First-principles data

Si–Cl bond scission via acid hydrolysis with H$_{3}$O⁺(aq) in the post-halogen-etch silicon model cluster Si(SiH$_{3}$)$_{3}$–Cl, microsolvated with 1 extra H2O, 1 mol·L⁻¹ etchant, adduct-free direct route; PBE0-D3(BJ)/SMD//B3LYP-D4 (remark: this method missed its lab check; no saddle was found, so a constrained structure stands in for it; with so few waters the separated reactants lie too high, so the etchant seems too reactive); Gibbs energy of activation Δ‡G at 25 °C referenced to the separated reactants (Si–O bond making, Si–Cl bond breaking): 120.1 kJ/mol
Hf-O bond cleavage of the Hf silicate cluster model HfF$_{3}$-OSi(OH)$_{3}$ by acid hydrolysis with H$_{3}$O⁺ in water, hydrolysis reaction, 3 additional explicit waters, etchant concentration 1 mol/L; r2SCAN-D4/SMD//B3LYP-D4 (remark: this method missed its lab check; includes the metal's uptake of water; the metal may hold too few waters; forms with a further bridge, which can be much lower, were left out); Gibbs free energy of activation for Hf–O bond cleavage at 25 °C relative to the separated reactants: -38.5 kJ/mol
Si cluster model SiH(SiH$_{3}$)$_{2}$-H undergoing Si-H oxidation by HOCl in water, 3 additional explicit water molecules, 1 M etchant, single-step oxidation; LC-ωPBE-D3(BJ)/SMD//B3LYP-D4 (remark: this method missed its lab check); Gibbs energy of the transition state relative to the separated reactants (Si-O forms, H-O forms, Si-H breaks, O-Cl breaks and H transfer, 25 °C): 161.8 kJ/mol
aqueous reaction of water with the Y$_{2}$O$_{3}$ model cluster Y(OH)F(H$_{2}$O)-OY(OH)$_{2}$(H$_{2}$O) that breaks the Y–O bond, model with 3 extra explicit waters, bond hydrolysis in pure water; r2SCAN-D4/SMD//B3LYP-D4 (remark: this method missed its lab check; includes the metal's uptake of water; the metal may hold too few waters; forms with a further bridge, which can be much lower, were left out); Gibbs free energy of activation for Y–O bond cleavage at 25 °C relative to the separated reactants: -49.5 kJ/mol; ΔG$_{PC}$ relative to isolated reactants (T = 25 °C): -62.5 kJ/mol